Calculated properties

compound; space group; case; functional; result
Te; P3121; +2.4% axial strain in the [0001] direction; BLYP; "strain energy 2.510 meV/atom; uniaxial normal stress (compression negative) 0.768 GPa"
Pb4SnS2Se3; R-3m; under biaxial strain of +2% in the (0001) plane; CHGNet 0.3.0 (machine-learned potential); "strain energy 1.492 meV/atom; direction-averaged in-plane stress σip (positive for tension) 0.412 GPa"
Ru4Si3Ge; R3; -2.4% uniaxial strain along [1-100]; MACE-MPA-0 (machine-learned potential); "strain energy 7.226 meV/atom; uniaxial normal stress (compression negative) -7.295 GPa"
FeCo4Ga3; R-3m; under biaxial strain of -2% in the (0001) plane; MACE-MPA-0 (machine-learned potential); "strain energy 12.57 meV/atom; direction-averaged in-plane stress σip (positive for tension) -8.741 GPa"